Relaxed structures from a DFT study of interstitial H near the interface of HfO2/SiO2 on Si0.75Ge0.25(001) strained to Si

They can include metastable forms and reference structures, such as a clean host or a free molecule. Learned potentials proposed many of the starting structures, and made any amorphous part.

A periodic cell (Ge22H5Hf33O130Si100, charge -1), relaxed in r2SCAN:
290
Lattice="10.8885 0 0 0 10.8885 0 1.0626 -0.3853 38.1647" pbc="T T T"
O 2.837 2.772 0.056
O 8.306 8.144 0.103
Si 4.042 3.87 0.223
Si 9.471 9.279 0.2
Si 1.591 1.755 0.326
Si 1.993 7.066 0.296
Si 4.064 9.394 0.273
Si 7.201 6.991 0.4
Si 7.497 1.809 0.488
Si 9.136 3.577 0.481
Ge 2.822 0.062 1.534
Si 0.237 8.146 1.496
Si 8.507 0.057 1.633
Si 5.67 2.782 1.603
Si 3.063 5.512 1.637
Ge 5.583 8.189 1.625
Ge 8.3 5.399 1.724
Ge 0.063 2.762 1.759
Si 4.287 1.382 2.931
Ge 1.551 4.217 2.996
Si 9.802 6.798 2.957
Si 1.513 9.53 2.965
Ge 7.013 9.62 2.968
Si 6.911 4.101 3.125
Si 4.33 6.813 3.106
Si 9.761 1.301 3.169
Ge 8.396 8.164 4.345
Si 5.605 0.05 4.367
Ge 2.927 2.74 4.353
Si 8.338 2.722 4.419
Si 0.194 5.515 4.43
Si 2.904 8.206 4.364
Si 0.25 -0.039 4.464
Si 5.645 5.479 4.507
Si 6.966 1.378 5.745
Si 1.581 1.373 5.797
Si 4.254 4.11 5.777
Si 9.724 4.104 5.774
Si 7.033 6.835 5.821
Si 1.558 6.861 5.75
Si 9.732 9.526 5.77
Si 4.277 9.556 5.761
Ge 8.341 0.01 7.127
Si 0.201 2.739 7.15
Ge 5.607 2.727 7.142
Si 2.956 0.047 7.161
Ge 2.898 5.484 7.15
Si 8.399 5.477 7.17
Si 5.647 8.204 7.157
Ge 11.058 8.151 7.166
Si 9.721 1.38 8.512
Si 1.532 4.112 8.54
Ge 6.991 4.125 8.546
Si 4.31 6.822 8.53
Ge 1.559 9.571 8.537
Si 4.284 1.378 8.579
Si 9.713 6.804 8.599
Si 6.999 9.541 8.556
Si 5.68 0.034 9.927
Si 11.014 0.007 9.894
Si 2.936 2.799 9.891
Si 11.075 5.438 9.947
Si 5.632 5.495 9.941
Ge 2.951 8.168 9.941
Si 8.336 8.179 9.941
Ge 8.369 2.715 9.951
Si 1.526 1.401 11.113
Si 4.302 4.129 11.336
Si 9.655 4.164 11.309
Si 1.541 6.807 11.317
Si 7.02 6.794 11.311
Si 9.678 9.544 11.341
Si 4.358 9.554 11.271
Si 6.996 1.355 11.384
Ge 2.904 0.074 12.475
Ge 11.032 2.678 12.518
Si 5.618 2.715 12.723
Si 2.958 5.533 12.694
Ge 5.681 8.18 12.721
Si 11.057 8.162 12.675
Si 8.321 -0.022 12.793
Ge 8.162 5.314 12.796
Ge 1.54 4.073 13.881
Si 1.604 9.575 13.861
Si 4.231 1.3 14.002
Si 9.756 1.334 14.05
Si 9.67 6.797 13.986
Si 4.233 6.906 14.165
Ge 7.013 9.513 14.341
Si 6.589 3.684 14.637
Si 2.63 2.492 15.204
Si 10.862 5.217 15.191
Si 0.529 0.181 15.284
Si 3.237 8.759 15.325
Si 8.689 2.927 15.38
Si 5.015 10.418 15.356
Si 5.795 5.737 15.48
H 5.789 2.778 15.586
Si 8.247 7.79 15.581
O 1.551 1.379 15.744
O 9.767 4.115 15.792
O 7.062 6.705 15.844
H 0.735 5.829 16.304
O 3.076 3.292 16.556
O 11.176 10.257 16.705
H 5.229 -0.012 16.761
O 8.344 2.122 16.784
O 2.461 8.65 16.814
O 5.075 5.533 16.95
O 8.886 8.021 17.1
Si 1.262 9.362 17.66
O 6.617 3.684 18.006
Si 2.647 3.353 18.105
Si 7.932 2.753 18.205
O 10.066 5.897 18.194
O 1.137 3.983 18.276
Si 5.361 4.68 18.273
Si 9.783 7.485 18.34
O 11.202 8.257 18.374
O 2.704 1.867 18.722
O 9.302 3.462 18.762
O 3.911 4.133 18.796
Si 10.574 4.497 18.843
O 1.944 10.243 18.848
O 7.395 1.612 19.207
O 5.939 5.59 19.491
Si 2.073 0.742 19.668
O 9 7.732 19.785
O 0.586 1.292 20.055
O 6.666 10.11 20.15
Si 7.531 0.586 20.426
O 10.802 4.773 20.418
O 9.13 0.289 20.573
O 2.932 0.567 21.031
Si 6.39 5.194 20.986
Si 10.396 1.048 21.203
O 7.841 4.552 21.265
Si 9.202 7.992 21.372
Hf 6.008 8.814 21.459
O 5.301 4.152 21.627
O 6.38 6.668 21.695
O 10.37 8.957 21.737
O 7.104 1.21 21.847
O 3.265 5.759 21.828
Hf 9.738 4.478 21.977
O 10.037 2.427 22.062
O 4.16 8.237 22.063
O 7.86 8.577 22.204
O 2.856 3.144 22.331
O 9.334 6.592 22.25
O 1.559 7.7 22.308
Si 3.896 4.365 22.358
O 11.034 0.283 22.49
Si 3.021 7.186 22.532
O 5.401 10.277 22.741
Hf 3.151 1.033 22.933
O 11.297 4.819 23.317
Hf 0.693 9.236 23.274
O 2.584 9.959 23.45
Hf 7.586 6.636 23.491
Hf 6.582 0.845 23.713
O 4.904 1.954 23.749
O 1.593 1.811 23.889
O 3.841 4.599 24.017
O 6.475 5.009 23.989
Hf 10.436 1.541 24.106
O 8.864 4.87 24.12
O 8.414 1.985 24.184
O 3.347 7.204 24.209
O 5.884 7.612 24.22
Hf 1.848 3.824 24.334
Hf 4.443 9.188 24.281
O 11.466 7.831 24.815
Hf 10.431 6.037 24.892
O 10.633 10.602 24.89
O 8.73 7.458 24.952
Hf 5.043 5.922 25.148
O 6.22 10.139 25.061
O 3.719 0.332 25.223
Hf 7.51 3.61 25.174
O 11.003 3.067 25.417
O 1.378 5.479 25.633
O 6.582 1.668 25.718
Hf 4.542 2.196 25.878
O 2.717 3.007 26.061
O 5.59 4.008 26.096
Hf 2.156 7.316 26.166
O 3.715 8.769 26.188
O 6.7 6.268 26.491
O 3.76 6.021 26.67
O 8.601 9.769 26.688
O 9.788 5.995 26.769
Hf 6.815 -0.247 26.923
Hf 8.296 7.584 26.943
Hf 10.522 10.419 26.942
O 1.455 0.771 27.006
O 1.278 9.116 27.026
O 7.998 3.755 27.069
Hf 3.021 10.47 27.059
O 9.924 1.45 27.196
Hf 0.937 2.711 27.312
O 4.691 0.887 27.515
O 6.49 8.811 27.718
Hf 6.508 4.91 28.053
O 1.944 6.902 28.23
O 9.97 7.942 28.182
O 7.267 1.128 28.358
O 10.391 3.91 28.359
Hf 8.877 2.493 28.537
O 2.238 3.787 28.476
O 4.901 3.665 28.616
Hf 3.375 5.467 28.651
O 8.022 6.166 28.711
Hf 9.954 5.85 28.908
O 5.22 6.383 29.009
O 2.768 9.717 29.025
O 10.618 10.331 29.029
Hf 0.83 8.508 29.134
Hf 5.595 1.877 29.362
O 0.921 1.862 29.503
Hf 5.759 8.322 29.546
O 7.296 3.464 29.562
O 5.407 10.48 29.819
O 3.724 1.503 30.051
O 11.068 6.931 30.27
O 9.278 1.879 30.431
Hf 2.353 2.964 30.355
O 2.899 5.107 30.537
O 7.376 8.197 30.521
Hf 10.896 0.484 30.74
Hf 3.603 10.358 30.677
O 9.532 4.663 30.887
O 4.395 8.464 31.044
O 0.912 9.355 31.043
O 5.843 2.502 31.393
Hf 7.924 3.239 31.552
O 1.941 0.849 31.753
O 1.046 3.681 31.805
Si 10.568 4.497 32.108
Si 7.703 8.395 32.091
O 3.492 3.373 32.225
O 7.063 4.926 32.217
Hf 11.157 7.863 32.299
O 9.873 0.086 32.429
O 2.383 7.206 32.413
O 9.164 7.832 32.353
O 7.455 9.943 32.461
Hf 2.504 5.177 32.615
Si 4.824 2.595 32.669
O 7.795 1.695 32.775
O 11.225 5.806 32.776
O 6.49 7.584 32.905
O 3.204 9.83 32.854
O 4.255 1.108 33.031
Si 8.399 0.238 33.074
Si 2.741 0.469 33.144
O 4.713 5.936 33.087
Hf 4.043 7.944 33.118
O 9.739 3.58 33.201
Si 6.363 5.93 33.237
O 5.433 3.316 33.998
O 11.184 8.721 34.083
O 1.912 0.775 34.456
O 2.431 5.183 34.573
O 7.174 5.83 34.647
O 8.249 0.055 34.695
Si 9.963 3.427 34.868
O 3.403 7.595 34.968
O 11.493 2.879 35.19
O 8.769 2.498 35.396
O 9.625 4.909 35.401
O 9.246 7.464 35.378
O 3.473 2.539 35.461
Si 5.101 2.793 35.529
Si 10.743 8.134 35.516
Si 1.942 1.958 35.579
Si 8.476 6.055 35.609
Si 2.425 6.433 35.599
Si 7.789 1.23 35.708
O 6.177 1.555 35.652
O 11.804 6.964 35.86
O 5.436 3.789 36.773
O 10.808 9.207 36.76
O 1.846 1.269 37.036
O 2.829 5.86 37.064
O 7.861 5.98 37.105
O 8.115 0.766 37.206
H 5.777 9.578 37.226
H 10.689 3.617 37.319
O 4.014 7.909 37.955

A periodic cell (Ge22H5Hf33O130Si100, net moment 1 μB), relaxed in r2SCAN:
290
Lattice="10.8885 0 0 0 10.8885 0 1.0626 -0.3853 38.1647" pbc="T T T"
O 2.849 2.765 0.078
O 8.319 8.134 0.127
Si 4.054 3.864 0.221
Si 9.482 9.272 0.199
Si 1.599 1.75 0.326
Si 2.006 7.06 0.292
Si 4.079 9.391 0.278
Si 7.212 6.981 0.401
Si 7.508 1.803 0.485
Si 9.151 3.573 0.483
Ge 2.835 0.058 1.539
Si 0.252 8.14 1.497
Si 8.522 0.053 1.633
Si 5.684 2.776 1.605
Si 3.077 5.507 1.636
Ge 5.596 8.182 1.629
Ge 8.312 5.391 1.731
Ge 0.074 2.756 1.764
Si 4.302 1.377 2.936
Ge 1.566 4.212 2.994
Si 9.818 6.791 2.959
Si 1.529 9.522 2.967
Ge 7.029 9.614 2.967
Si 6.924 4.091 3.13
Si 4.344 6.806 3.107
Si 9.774 1.293 3.172
Ge 8.412 8.161 4.346
Si 5.621 0.041 4.37
Ge 2.941 2.739 4.357
Si 8.354 2.713 4.423
Si 0.211 5.508 4.433
Si 2.921 8.199 4.365
Si 0.269 -0.045 4.465
Si 5.66 5.472 4.51
Si 6.985 1.366 5.748
Si 1.599 1.367 5.8
Si 4.269 4.109 5.785
Si 9.743 4.094 5.775
Si 7.052 6.828 5.819
Si 1.578 6.853 5.753
Si 4.295 9.545 5.764
Si 9.754 9.52 5.771
Ge 8.368 0.004 7.13
Ge 5.62 2.714 7.14
Si 2.977 0.039 7.161
Si 0.218 2.732 7.155
Ge 2.92 5.488 7.166
Si 8.42 5.47 7.167
Ge 11.081 8.146 7.168
Si 5.668 8.191 7.162
Si 9.746 1.371 8.525
Si 1.556 4.103 8.54
Ge 7.007 4.117 8.533
Ge 1.582 9.566 8.541
Si 4.304 1.364 8.582
Si 4.333 6.824 8.557
Si 9.736 6.796 8.595
Si 7.024 9.531 8.55
Si 5.713 0.025 9.923
Si 11.041 -0.008 9.907
Ge 8.367 2.703 9.948
Si 2.952 2.783 9.891
Si 11.113 5.448 9.942
Si 5.643 5.454 9.947
Si 8.37 8.179 9.936
Ge 2.974 8.193 9.974
Si 1.57 1.38 11.132
Si 4.313 4.088 11.35
Si 9.719 4.116 11.276
Si 1.576 6.806 11.329
Si 7.004 6.815 11.28
Si 4.42 9.571 11.308
Si 7.016 1.332 11.392
Si 9.703 9.535 11.353
Ge 2.992 0.115 12.515
Ge 11.051 2.639 12.533
Si 5.676 2.717 12.747
Si 2.985 5.512 12.691
Ge 8.374 5.488 12.692
Ge 5.694 8.154 12.749
Si 11.112 8.183 12.683
Si 8.339 -0.04 12.804
Ge 1.569 4.044 13.856
Si 1.676 9.596 13.864
Si 9.774 1.304 14.07
Si 7.018 4.103 14.118
Si 9.778 6.846 14.095
Si 4.241 6.87 14.185
Ge 7.039 9.482 14.342
Si 4.646 1.57 14.558
Si 10.948 5.189 15.235
Si 0.565 0.166 15.291
Si 2.64 2.524 15.261
Si 8.72 2.967 15.32
Si 3.246 8.72 15.349
Si 5.857 5.722 15.441
Si 5.063 10.305 15.454
H 5.487 2.251 15.629
Si 8.26 7.812 15.63
O 1.592 1.359 15.73
O 9.835 4.089 15.798
O 7.074 6.721 15.889
H 0.832 5.776 16.35
O 2.927 3.405 16.593
O 8.171 2.217 16.664
O 11.192 10.232 16.691
O 2.45 8.604 16.816
O 5.133 5.356 16.858
H 5.357 10.558 16.896
O 8.88 8.085 17.131
Si 1.268 9.346 17.672
O 6.451 3.514 18.11
Si 7.85 2.705 18.173
Si 2.549 3.407 18.156
O 10.001 5.917 18.159
O 1.032 3.993 18.313
Si 5.302 4.635 18.287
Si 9.765 7.506 18.371
O 11.2 8.255 18.39
O 2.656 1.909 18.732
O 9.201 3.474 18.68
O 3.809 4.222 18.807
Si 10.461 4.511 18.842
O 1.97 10.259 18.812
O 7.478 1.455 19.102
O 5.931 5.58 19.447
Si 2.052 0.749 19.665
O 8.987 7.742 19.804
O 11.429 1.244 20.03
O 6.65 10.056 20.14
Si 7.521 0.527 20.41
O 10.673 4.783 20.41
O 9.111 0.227 20.629
O 2.911 0.568 21.018
Si 6.362 5.183 20.962
Si 10.38 1.014 21.213
O 7.8 4.519 21.245
Si 9.172 7.984 21.4
Hf 5.976 8.788 21.469
O 5.256 4.151 21.587
O 6.36 6.653 21.673
O 7.047 1.21 21.788
O 3.224 5.749 21.822
O 10.339 8.946 21.77
O 10.022 2.404 22.049
Hf 9.678 4.449 22.009
O 4.126 8.22 22.045
O 7.829 8.565 22.224
O 2.825 3.133 22.318
Si 3.862 4.356 22.346
O 9.293 6.572 22.253
O 1.527 7.689 22.314
O 11.051 0.275 22.493
Si 2.99 7.175 22.532
O 5.371 10.268 22.73
Hf 3.124 1.024 22.931
O 11.266 4.801 23.313
Hf 0.677 9.226 23.292
O 2.57 9.948 23.446
Hf 7.555 6.63 23.5
Hf 6.559 0.842 23.68
O 4.877 1.943 23.733
O 1.578 1.805 23.898
O 3.818 4.587 24.005
O 6.446 4.996 23.978
Hf 10.421 1.53 24.112
O 8.836 4.857 24.117
O 8.392 1.976 24.154
O 3.324 7.195 24.207
O 5.855 7.605 24.207
Hf 1.825 3.819 24.334
Hf 4.419 9.187 24.286
O 11.443 7.82 24.826
Hf 10.41 6.025 24.894
O 10.616 10.594 24.891
O 8.709 7.445 24.951
O 6.206 10.139 25.042
Hf 5.016 5.909 25.143
O 3.701 0.32 25.22
Hf 7.48 3.594 25.172
O 10.981 3.057 25.418
O 1.358 5.469 25.629
O 6.561 1.661 25.693
Hf 4.52 2.183 25.871
O 2.698 3.001 26.06
O 5.565 3.997 26.09
Hf 2.138 7.305 26.171
O 3.697 8.759 26.189
O 6.681 6.258 26.481
O 3.739 6.009 26.668
O 8.586 9.758 26.68
O 9.77 5.983 26.768
Hf 6.803 -0.256 26.907
Hf 8.279 7.575 26.944
Hf 10.505 10.408 26.948
O 1.439 0.762 27.008
O 1.263 9.108 27.029
O 7.976 3.743 27.063
Hf 3.004 10.461 27.065
O 9.908 1.439 27.193
Hf 0.922 2.702 27.316
O 4.675 0.882 27.509
O 6.476 8.806 27.711
Hf 6.491 4.903 28.05
O 1.926 6.891 28.231
O 9.955 7.932 28.18
O 7.248 1.122 28.342
O 10.372 3.901 28.359
Hf 8.859 2.483 28.534
O 2.223 3.779 28.478
O 4.886 3.66 28.618
Hf 3.362 5.459 28.653
O 8.004 6.159 28.708
Hf 9.937 5.841 28.909
O 5.207 6.379 29.004
O 2.755 9.706 29.026
O 10.603 10.321 29.032
Hf 0.816 8.498 29.136
Hf 5.581 1.868 29.358
O 0.908 1.854 29.506
Hf 5.751 8.317 29.544
O 7.282 3.455 29.56
O 5.394 10.472 29.815
O 3.713 1.493 30.052
O 11.051 6.923 30.272
O 9.26 1.865 30.429
Hf 2.342 2.955 30.357
O 2.889 5.099 30.54
O 7.368 8.193 30.522
Hf 10.884 0.476 30.741
Hf 3.591 10.349 30.677
O 9.522 4.652 30.892
O 4.389 8.456 31.045
O 0.902 9.347 31.044
O 5.836 2.489 31.393
Hf 7.913 3.228 31.55
O 1.933 0.841 31.758
O 1.039 3.672 31.809
Si 10.56 4.488 32.11
Si 7.695 8.391 32.092
O 3.487 3.365 32.228
O 7.059 4.914 32.225
Hf 11.148 7.853 32.297
O 9.866 0.08 32.433
O 2.377 7.196 32.415
O 9.156 7.83 32.36
O 7.446 9.939 32.465
Hf 2.497 5.168 32.615
Si 4.818 2.585 32.668
O 7.79 1.692 32.786
O 11.218 5.797 32.779
O 6.484 7.577 32.907
O 3.197 9.822 32.857
O 4.248 1.101 33.039
Si 8.392 0.232 33.076
Si 2.734 0.46 33.146
O 4.709 5.927 33.095
Hf 4.039 7.935 33.114
O 9.739 3.57 33.209
Si 6.359 5.924 33.241
O 5.43 3.305 33.999
O 11.187 8.707 34.087
O 1.912 0.766 34.465
O 2.424 5.174 34.578
O 8.248 0.047 34.7
O 7.172 5.826 34.654
Si 9.964 3.419 34.87
O 3.402 7.589 34.972
O 11.493 2.871 35.205
O 8.774 2.49 35.411
O 9.625 4.899 35.411
O 9.248 7.456 35.394
O 3.475 2.532 35.478
Si 5.103 2.784 35.527
Si 10.747 8.123 35.518
Si 1.943 1.951 35.582
Si 8.477 6.046 35.609
Si 2.426 6.427 35.597
Si 7.792 1.222 35.709
O 6.179 1.55 35.664
O 11.807 6.957 35.881
O 5.441 3.781 36.777
O 10.811 9.2 36.765
O 1.851 1.263 37.046
O 2.84 5.855 37.066
O 7.867 5.971 37.113
O 8.117 0.758 37.213
H 5.794 9.579 37.237
H 10.714 3.626 37.332
O 4.027 7.907 37.967

A periodic cell (Ge22H5Hf33O130Si100, charge +1), relaxed in HSE06:
290
Lattice="10.8885 0 0 0 10.8885 0 1.0626 -0.3853 38.1647" pbc="T T T"
O 2.845 2.747 0.12
Si 4.047 3.844 0.236
O 8.315 8.123 0.172
Si 9.479 9.255 0.215
Si 1.596 1.731 0.337
Si 2 7.05 0.295
Si 4.071 9.379 0.287
Si 7.206 6.97 0.413
Si 7.499 1.787 0.499
Si 9.135 3.551 0.503
Si 0.247 8.122 1.507
Ge 2.828 0.042 1.552
Si 8.515 0.036 1.641
Si 5.676 2.758 1.62
Si 3.07 5.494 1.639
Ge 5.584 8.166 1.638
Ge 8.3 5.372 1.744
Ge 0.062 2.735 1.773
Si 4.297 1.357 2.942
Ge 1.556 4.198 2.993
Si 9.813 6.771 2.961
Si 1.52 9.504 2.974
Ge 7.019 9.6 2.97
Si 6.913 4.072 3.14
Si 4.334 6.787 3.113
Si 9.764 1.273 3.18
Ge 8.403 8.141 4.34
Si 5.612 0.024 4.373
Ge 2.929 2.72 4.35
Si 8.345 2.696 4.424
Si 0.2 5.489 4.433
Si 2.911 8.182 4.367
Si 5.649 5.453 4.513
Si 0.259 10.823 4.469
Si 6.976 1.349 5.745
Si 1.565 6.837 5.747
Si 1.59 1.349 5.796
Si 4.254 4.087 5.778
Si 9.735 4.075 5.772
Si 7.045 6.808 5.814
Si 4.286 9.528 5.762
Si 9.741 9.499 5.767
Ge 8.357 -0.015 7.123
Si 0.21 2.711 7.147
Ge 5.608 2.697 7.131
Si 5.658 8.169 7.148
Si 2.966 0.022 7.155
Ge 2.903 5.465 7.151
Si 8.414 5.452 7.16
Ge 11.068 8.127 7.163
Si 9.743 1.347 8.512
Si 1.54 4.084 8.533
Ge 7 4.097 8.522
Si 4.316 6.801 8.53
Ge 1.569 9.548 8.532
Si 7.012 9.506 8.536
Si 4.292 1.349 8.573
Si 9.725 6.775 8.591
Si 5.688 -0.013 9.898
Si 11.037 -0.02 9.902
Ge 8.359 2.675 9.928
Si 2.94 2.77 9.88
Si 5.63 5.445 9.92
Si 11.1 5.425 9.938
Ge 2.963 8.155 9.944
Si 8.364 8.167 9.924
Si 1.549 1.379 11.119
Si 4.307 4.091 11.325
Si 9.706 4.084 11.266
Si 1.566 6.782 11.316
Si 6.967 6.823 11.253
Si 9.701 9.514 11.341
Si 4.367 9.551 11.273
Si 7.018 1.277 11.351
Ge 2.96 0.099 12.5
Ge 11.056 2.636 12.54
Ge 8.36 5.514 12.647
Si 5.628 2.636 12.677
Si 2.968 5.488 12.69
Ge 5.692 8.191 12.728
Si 11.104 8.155 12.671
Si 8.344 -0.062 12.791
Si 7.153 3.895 13.928
Ge 1.561 4.042 13.887
Si 1.645 9.582 13.86
Si 4.288 1.306 14.086
Si 9.797 1.26 14.055
Si 9.763 6.829 14.085
Si 4.173 6.962 14.13
Ge 7.034 9.495 14.348
H 6.091 4.543 14.972
Si 2.647 2.489 15.246
Si 10.919 5.178 15.237
Si 0.567 0.148 15.299
Si 8.763 2.882 15.336
Si 3.238 8.794 15.361
Si 5.064 10.399 15.406
Si 5.657 5.998 15.609
Si 8.264 7.811 15.62
O 1.585 1.349 15.727
O 9.808 4.066 15.775
O 7.092 6.665 15.83
H 0.785 5.785 16.349
O 3.05 3.302 16.589
O 8.122 2.187 16.654
O 11.189 10.231 16.698
H 5.309 -0.061 16.812
O 2.469 8.653 16.826
O 5.018 5.587 17.008
O 8.869 8.044 17.12
Si 1.266 9.358 17.693
O 6.431 3.619 17.93
Si 7.797 2.752 18.146
Si 2.556 3.362 18.136
O 10.028 5.905 18.147
O 1.035 3.962 18.228
Si 5.271 4.671 18.334
Si 9.772 7.487 18.37
O 11.202 8.238 18.356
O 9.174 3.491 18.608
O 2.642 1.882 18.737
O 3.793 4.196 18.808
Si 10.47 4.483 18.812
O 1.941 10.257 18.845
O 7.346 1.581 19.135
O 5.938 5.544 19.501
Si 2.038 0.747 19.705
O 8.993 7.738 19.784
O 11.427 1.258 20.062
O 6.625 10.11 20.132
Si 7.476 0.591 20.409
O 10.681 4.714 20.375
O 9.078 0.32 20.55
O 2.908 0.581 21.041
Si 6.371 5.189 21.026
Si 10.344 1.045 21.219
O 7.808 4.527 21.273
Si 9.181 7.995 21.385
Hf 5.978 8.826 21.476
O 5.259 4.163 21.631
O 6.368 6.675 21.684
O 10.359 8.947 21.73
O 7.038 1.231 21.811
O 3.237 5.77 21.836
Hf 9.698 4.473 22.017
O 4.137 8.238 22.02
O 10.01 2.429 22.062
O 9.295 6.587 22.232
O 7.844 8.584 22.196
O 2.834 3.157 22.349
O 1.544 7.714 22.309
Si 3.863 4.382 22.381
O 10.961 0.274 22.502
Si 3.005 7.204 22.533
O 5.384 10.28 22.75
Hf 3.125 1.044 22.962
O 11.265 4.821 23.318
Hf 0.675 9.239 23.285
O 2.566 9.966 23.445
Hf 7.565 6.662 23.51
Hf 6.56 0.864 23.708
O 4.874 1.956 23.755
O 1.553 1.818 23.873
O 3.814 4.62 24.028
O 6.457 5.033 23.989
Hf 10.41 1.543 24.128
O 8.84 4.881 24.113
O 8.384 1.998 24.168
O 3.339 7.232 24.203
O 5.865 7.633 24.214
Hf 4.421 9.212 24.305
Hf 1.821 3.832 24.35
O 11.449 7.834 24.818
Hf 10.411 6.042 24.908
O 10.624 10.611 24.903
O 8.722 7.457 24.958
O 6.201 10.168 25.064
O 3.692 0.338 25.224
Hf 7.479 3.623 25.185
Hf 5.027 5.934 25.159
O 10.987 3.072 25.425
O 1.362 5.491 25.627
O 6.56 1.689 25.702
Hf 4.523 2.199 25.887
O 2.694 3.005 26.055
O 5.566 4.019 26.089
Hf 2.14 7.323 26.178
O 3.693 8.782 26.196
O 6.688 6.27 26.491
O 3.74 6.038 26.673
O 8.59 9.772 26.693
O 9.773 6 26.779
Hf 6.805 -0.247 26.932
O 1.44 0.775 27.021
Hf 8.286 7.587 26.961
O 1.263 9.121 27.038
Hf 10.51 10.429 26.959
O 7.97 3.757 27.077
Hf 2.999 10.474 27.083
O 9.913 1.459 27.204
Hf 0.919 2.712 27.331
O 4.678 0.89 27.511
O 6.493 8.815 27.729
Hf 6.496 4.92 28.066
O 1.926 6.902 28.232
O 9.957 7.935 28.194
O 7.247 1.138 28.351
O 10.37 3.913 28.369
Hf 8.857 2.497 28.547
O 2.229 3.783 28.483
O 4.897 3.669 28.62
Hf 3.36 5.469 28.656
O 8.008 6.175 28.714
Hf 9.94 5.855 28.92
O 5.202 6.39 29.01
O 2.754 9.718 29.038
O 10.609 10.328 29.035
Hf 0.816 8.509 29.144
Hf 5.584 1.881 29.37
O 0.909 1.866 29.521
O 7.284 3.465 29.575
Hf 5.758 8.326 29.56
O 5.392 10.474 29.808
O 3.72 1.503 30.062
O 11.054 6.932 30.279
O 9.254 1.868 30.433
Hf 2.345 2.965 30.366
O 2.886 5.099 30.539
O 7.369 8.207 30.543
Hf 10.881 0.482 30.748
Hf 3.6 10.36 30.686
O 9.531 4.643 30.922
O 0.889 9.353 31.05
O 4.401 8.475 31.061
O 5.845 2.487 31.409
Hf 7.918 3.233 31.565
O 1.936 0.84 31.764
O 1.055 3.68 31.826
Si 10.575 4.487 32.133
Si 7.705 8.402 32.108
O 3.502 3.38 32.225
O 7.065 4.914 32.252
Hf 11.151 7.856 32.306
O 9.87 0.09 32.44
O 2.39 7.206 32.426
O 9.163 7.842 32.369
O 7.455 9.947 32.484
Hf 2.508 5.18 32.618
Si 4.82 2.59 32.676
O 7.806 1.7 32.804
O 11.233 5.803 32.781
O 6.499 7.584 32.923
O 3.205 9.832 32.863
O 4.241 1.112 33.044
Si 8.403 0.239 33.088
O 4.725 5.945 33.109
Hf 4.048 7.945 33.127
Si 2.734 0.465 33.152
O 9.769 3.573 33.242
Si 6.372 5.934 33.256
O 5.42 3.298 34.016
O 11.185 8.698 34.105
O 1.913 0.773 34.469
O 2.433 5.186 34.581
O 8.26 0.05 34.711
O 7.181 5.835 34.67
Si 9.979 3.415 34.897
O 3.415 7.596 34.985
O 11.504 2.869 35.248
O 8.795 2.48 35.438
O 9.623 4.887 35.445
O 9.261 7.443 35.422
O 3.482 2.513 35.508
Si 5.105 2.77 35.538
Si 10.756 8.115 35.533
Si 1.949 1.94 35.599
Si 8.482 6.041 35.626
Si 2.44 6.433 35.6
Si 7.803 1.221 35.718
O 6.193 1.548 35.671
O 11.826 6.964 35.9
O 5.438 3.754 36.801
O 10.808 9.184 36.79
O 1.862 1.239 37.059
O 2.847 5.854 37.071
O 7.865 5.97 37.128
O 8.109 0.756 37.228
H 5.79 9.568 37.25
H 10.697 3.606 37.355
O 4.013 7.904 37.991
